Calculated properties

DFT-PBEsol gives randomly placed Cl atoms on Ru sites in cubic RuAl (space group Pm3̄m) (defect-to-lattice-site ratio 11.8:100, corresponding to 24% of the ruthenium positions) (remark: the lattice partly rebuilt itself on relaxing) a theoretical density of 6.59 g/cm³ and a relative volume difference from the pristine crystal with the same number of sites (uncertain by 0.5 percentage points or more) of 7.5 %. r2SCAN+rVV10 gives beryllium- and zirconium-codoped wurtzite AlN, with 4.17% and 4.17% of cation sites occupied, respectively (stress-free, Al₄₄Be₂Zr₂N₄₈ SQS supercell, one configuration) a calculated density of 3.408 g/cm³, an effective frequency of polar phonons polarised perpendicular to c of 653 cm^-1 and a c-axis effective polar phonon wavenumber of 591 cm^-1. DFT (r2SCAN) predicts that amorphous Ru50Ta50 (remark: not checked against measurements; a learned potential made the glass) has a density of 14.50 g/cm³ and a rough bulk modulus of 250 GPa. r2SCAN+rVV10 gives Ce-doped tetragonal HfO₂ (P42/nmc) with 12.5% of the cation sites substituted (film constrained in plane to the (111) net of the polar phase, biaxially strained by +2%, own lowest-energy orientation, alloy modeled by one Hf₂₈Ce₄O₆₄ SQS) (remark: the tetragonal cell is distorted, and is tetragonal only on average) a calculated density of 9.880 g/cm³ and an effective IR-active phonon frequency of 246 cm^-1. r2SCAN+rVV10 predicts that magnesium- and titanium-codoped wurtzite GaN, with 8.33% and 8.33% of cation sites occupied, respectively ((0001) film, -2% epitaxial strain, one Ga₄₀Mg₄Ti₄N₄₈ SQS supercell) has a calculated density of 5.803 g/cm³, an effective frequency of polar phonons polarised perpendicular to c of 573 cm^-1 and a c-axis effective polar phonon wavenumber of 533 cm^-1. r2SCAN+rVV10 predicts that monoclinic (P21/c) HfO2 with Y on 3.12% of the cation sites, Sc on 3.12% of the cation sites and compensating vacancies on 1.56% of the O sites (stress-free, one quasi-random Hf30YScO63 cell) has a calculated density of 9.794 g/cm³ and an effective IR-active phonon frequency of 345 cm^-1. DFT-PBEsol predicts that structurally amorphous Mo₃₀Si₄₅N₂₅ (melt-quench model) (remark: a learned potential made the glass) has a mass per unit volume of 5.65 g/cm³. r2SCAN+rVV10 gives polar orthorhombic (Pca21) Hf0.5Zr0.5O2 ((111) film at +1% biaxial strain, one quasi-random Hf16Zr16O64 cell) a calculated density of 8.176 g/cm³ and an effective IR-active phonon frequency of 300 cm^-1. r2SCAN+rVV10 gives wurtzite AlN with Ca on 8.33% of the cation sites and Ge on 8.33% of the cation sites (stress-free, one quasi-random Al40Ca4Ge4N48 cell) a calculated density of 3.489 g/cm³, an effective frequency of polar phonons polarised perpendicular to c of 628 cm^-1 and a c-axis effective polar phonon wavenumber of 573 cm^-1. r2SCAN+rVV10 gives (Y, Ta) co-doped monoclinic Hf₀.₅Zr₀.₅O₂ (P21/c) with 6.25% Y and 6.25% Ta on the cation sites (stress-free, Hf₁₄Zr₁₄Y₂Ta₂O₆₄ SQS supercell, one configuration) a calculated density of 7.965 g/cm³ and an effective IR-active phonon frequency of 342 cm^-1. r2SCAN+rVV10 predicts that calcium- and tin-codoped wurtzite AlN, with 16.7% and 16.7% of cation sites occupied, respectively (stress-free, Al₃₂Ca₈Sn₈N₄₈ SQS supercell, one configuration) has a calculated density of 4.002 g/cm³, an effective frequency of polar phonons polarised perpendicular to c of 557 cm^-1 and a c-axis effective polar phonon wavenumber of 502 cm^-1. r2SCAN+rVV10 gives wurtzite Al0.67Sc0.33N with La on 16.7% of the cation sites ((0001) film at -3% biaxial strain, one quasi-random Al24Sc16La8N48 cell) a calculated density of 4.286 g/cm³, an effective frequency of polar phonons polarised perpendicular to c of 463 cm^-1 and a c-axis effective polar phonon wavenumber of 425 cm^-1.